{"compound": "α-quartz silica", "space_group": "P3₂21", "system": "germanium–phosphorus complex (Ge_{Si}–P_{Si}), charge 0, spin 1/2, about C1 symmetry, nucleus: O with 1 Si at 1.60 Å and 1 Ge at 1.78 Å, 1.78 Å from the atom with the most spin, the higher in isotropic coupling's size of 2 such", "method": "HSE06", "remark": "this charge is never the stable one", "¹⁷O A-tensor eigenvalue of smallest magnitude [MHz]": -73.0, "¹⁷O principal hyperfine coupling constant (middle by magnitude) [MHz]": -73.2, "largest-magnitude principal value of the ¹⁷O hyperfine tensor [MHz]": -90.1, "A_iso^core(¹⁷O) [MHz]": 2.75}
{"compound": "zinc oxide (ZnO)", "system": "lithium–vacancy complex (Li_{Zn}–V_{Zn}), charge -2, spin 1/2, about C1 symmetry, nucleus: O with 2 Zn at 1.97 Å and 1 Li at 1.98 Å, with the most spin", "method": "HSE06", "¹⁷O A-tensor eigenvalue of smallest magnitude [MHz]": 79.1, "¹⁷O principal hyperfine coupling constant (middle by magnitude) [MHz]": 81.1, "largest-magnitude principal value of the ¹⁷O hyperfine tensor [MHz]": -318, "A_iso^core(¹⁷O) [MHz]": 114}
{"compound": "HfO2", "space_group": "Pca21", "system": "Al on Hf's site, charge 0, spin 1/2, about C1 symmetry, nucleus: O with 3 Hf at 2.02 to 2.10 Å, 2.8 Å from the atom with the most spin", "method": "HSE06", "remark": "a lower, rearranged state exists; the electron may be partly the host's own", "¹⁷O A-tensor eigenvalue of smallest magnitude [MHz]": -0.28, "¹⁷O principal hyperfine coupling constant (middle by magnitude) [MHz]": -0.38, "largest-magnitude principal value of the ¹⁷O hyperfine tensor [MHz]": -9.46, "A_iso^core(¹⁷O) [MHz]": 2.27}
{"compound": "cubic indium oxide", "system": "hydrogen–oxygen complex (Hᵢ–Oᵢ), charge 0, spin 1/2, about C1 symmetry, nucleus: O with 4 In at 2.12 to 2.26 Å and 1 O at 2.42 Å, 2.42 Å from the atom with the most spin", "method": "HSE06", "remark": "this charge is never the stable one", "¹⁷O A-tensor eigenvalue of smallest magnitude [MHz]": -11.0, "¹⁷O principal hyperfine coupling constant (middle by magnitude) [MHz]": -11.3, "largest-magnitude principal value of the ¹⁷O hyperfine tensor [MHz]": -67.7, "A_iso^core(¹⁷O) [MHz]": 15.8}
{"compound": "tetragonal strontium titanate", "system": "titanium-site magnesium (Mg_{Ti}), charge -1, spin 1/2, about C1 symmetry, nucleus: O with 2 Ti at 1.88 to 2.03 Å and 2 Sr at 2.63 to 2.66 Å, 2.77 Å from the atom with the most spin", "method": "HSE06", "remark": "this charge is never the stable one; some of the distortion may be the host's own", "¹⁷O A-tensor eigenvalue of smallest magnitude [MHz]": 0.90, "¹⁷O principal hyperfine coupling constant (middle by magnitude) [MHz]": 1.61, "largest-magnitude principal value of the ¹⁷O hyperfine tensor [MHz]": -7.77, "A_iso^core(¹⁷O) [MHz]": 2.26}
{"compound": "InGaZnO4", "space_group": "P2/m", "system": "Ga on Zn's site next to interstitial O, Ga and Zn ordered in rows, charge 0, spin 1/2, about C1 symmetry, nucleus: O with 2 Ga at 1.81 to 1.91 Å and 1 Zn at 2.13 Å, 2.09 Å from the atom with the most spin", "method": "HSE06", "remark": "this charge is never the stable one", "¹⁷O A-tensor eigenvalue of smallest magnitude [MHz]": -23.5, "¹⁷O principal hyperfine coupling constant (middle by magnitude) [MHz]": -23.7, "largest-magnitude principal value of the ¹⁷O hyperfine tensor [MHz]": -218, "A_iso^core(¹⁷O) [MHz]": 55.4}
{"compound": "cubic Y2O3", "space_group": "Ia-3", "system": "interstitial O, charge +1, spin 1/2, about C1 symmetry, nucleus: O with 4 Y at 2.26 to 2.37 Å, 3.75 Å from the atom with the most spin", "method": "HSE06", "¹⁷O A-tensor eigenvalue of smallest magnitude [MHz]": 0.34, "¹⁷O principal hyperfine coupling constant (middle by magnitude) [MHz]": 0.40, "largest-magnitude principal value of the ¹⁷O hyperfine tensor [MHz]": -7.17, "A_iso^core(¹⁷O) [MHz]": 1.99}
{"compound": "monoclinic ordered Hf₀.₅Zr₀.₅O₂", "space_group": "Pc", "system": "hafnium-site silicon (Si_{Hf}), polar orthorhombic phase, Hf and Zr in alternate (001) planes, charge -1, spin 1/2, about C1 symmetry, nucleus: O with 2 Zr at 2.06 to 2.14 Å and 1 Hf at 2.09 Å, 2.8 Å from the atom with the most spin", "method": "HSE06", "¹⁷O A-tensor eigenvalue of smallest magnitude [MHz]": -21.4, "¹⁷O principal hyperfine coupling constant (middle by magnitude) [MHz]": -21.4, "largest-magnitude principal value of the ¹⁷O hyperfine tensor [MHz]": -32.0, "A_iso^core(¹⁷O) [MHz]": 2.26}
{"compound": "anatase titanium dioxide", "system": "nitrogen–hydrogen complex (N_{O}–Hᵢ), charge +1, spin 1/2, about Cs symmetry, nucleus: O with 3 Ti at 1.93 to 1.98 Å, 3.09 Å from the atom with the most spin", "method": "HSE06", "remark": "this charge is never the stable one", "¹⁷O A-tensor eigenvalue of smallest magnitude [MHz]": -0.17, "¹⁷O principal hyperfine coupling constant (middle by magnitude) [MHz]": -0.35, "largest-magnitude principal value of the ¹⁷O hyperfine tensor [MHz]": -4.48, "A_iso^core(¹⁷O) [MHz]": 1.05}
{"compound": "alpha-alumina", "system": "silicon–vacancy complex (Si_{Al}–V_{Al}), charge 0, spin 1, about C1 symmetry, nucleus: O with 3 Al at 1.77 to 1.85 Å, 3.11 Å from the atom with the most spin", "method": "HSE06", "¹⁷O A-tensor eigenvalue of smallest magnitude [MHz]": -0.89, "¹⁷O principal hyperfine coupling constant (middle by magnitude) [MHz]": -1.41, "largest-magnitude principal value of the ¹⁷O hyperfine tensor [MHz]": -14.9, "A_iso^core(¹⁷O) [MHz]": 3.80}
{"compound": "HfSiO4", "space_group": "I41/amd", "system": "vacancy of Si, charge +1, spin 3/2, about Cs symmetry, nucleus: O with 1 O at 1.31 Å and 2 Hf at 2.15 to 2.79 Å, 5.59 Å from the atom with the most spin", "method": "HSE06", "remark": "this charge is never the stable one; a lower, rearranged state exists; the state is in doubt; the ground state is unsure", "¹⁷O A-tensor eigenvalue of smallest magnitude [MHz]": 13.0, "¹⁷O principal hyperfine coupling constant (middle by magnitude) [MHz]": 15.1, "largest-magnitude principal value of the ¹⁷O hyperfine tensor [MHz]": -68.8, "A_iso^core(¹⁷O) [MHz]": 22.9}
{"compound": "rutile tin dioxide", "system": "tin-site iron (Fe_{Sn}), charge 0, spin 2, about D2h symmetry, nucleus: O with 1 Fe at 1.91 Å and 2 Sn at 2.11 to 2.12 Å, 1.91 Å from the atom with the most spin, mean of 4 alike", "method": "HSE06", "¹⁷O A-tensor eigenvalue of smallest magnitude [MHz]": 0.05, "¹⁷O principal hyperfine coupling constant (middle by magnitude) [MHz]": -6.73, "largest-magnitude principal value of the ¹⁷O hyperfine tensor [MHz]": -11.7, "A_iso^core(¹⁷O) [MHz]": -0.43}